Computed values

crystal & system & theory & remark & result \\
\hline
amorphous In-Ga-Zn oxide (In:Ga:Zn = 3:1:2) & O atom (bonded to 1 Ga and 3 Zn; 3.10 Å from the defect) at an O vacancy holding one H (charge +1; as H on metal; the missing O was bonded to 1 In, 1 Ga and 2 Zn; nearest metals Ga at 1.7 Å, In at 2.2 Å, Zn at 2.9 Å, Zn at 3.0 Å and Zn at 3.0 Å) & HSE06 on r2SCAN geometries & such values missed their lab check; a learned potential made the glass; includes a lasting rearrangement of the glass & quadrupole coupling C_Q of ¹⁷O -3.34 MHz \\
Ru(10$\bar{1}$1) with adsorbed CH$_2$CHC & - & r2SCAN+rVV10//rev-vdW-DF2 & the same calculation in rev-vdW-DF2 missed its lab check & formation energy (against CH4(g) and H2(g)) 1.99 eV \\
gas-phase dissociative ionization e⁻ + BCl3(PMe3) → BCl2(PMe3) + Cl⁺ + 2 e⁻ & - & ωB97M-V//ωB97X-D3(BJ) & not checked against measurements & thermochemical threshold energy at 0 K 17.72 eV \\
wurtzite-type AlN with scandium substituted on 27.1% of the cation sites & (0001)-oriented film at 0% epitaxial strain, biaxial, one Al$_{35}$Sc$_{13}$N$_{48}$ special quasirandom structure, uniform switching through the hexagonal layered (h-BN-type) phase & PBEsol & the same calculation in r2SCAN+rVV10 missed its lab check; real films switch at far lower fields & intrinsic coercive field from the path's steepest slope (forward) 22.8 MV/cm; intrinsic coercive field from the path's steepest slope (backward) 22.5 MV/cm \\